BEEF-vdW predicts that the TiCoAl (100) surface (I4mm, tetragonal) (5.6 Å film) has a net magnetic moment of 0.47 μB/atom.
WC predicts that RuRhPt₂Co₂Al₆ (I4mm, tetragonal) has a net magnetic moment of 0.05 μB/atom.
r²SCAN gives the Rb₂MnI₆ (111) surface (Fm3̄m, cubic) (6.4 Å film) a net magnetic moment of 0.33 μB/atom.
PBEsol+SOC gives the (001) surface of TlMnCl3 (Pnma) (7.2 Å film) a net magnetic moment of 1.00 μB/atom.